{"formula": "V_N–H complex near the SiO2/GaN(1-100) interface", "case": "0.5 Å into the GaN from interface 1", "xc": "DFT-r2SCAN", "remark": "one site in one model; one charge is only metastable; the passivant doesn't stay bonded at the defect; includes a wider rearrangement of the stack; the same calculation in HSE06 missed its lab check", "ε(-1/-2) − E_VBM, GaN [eV]": 2.98}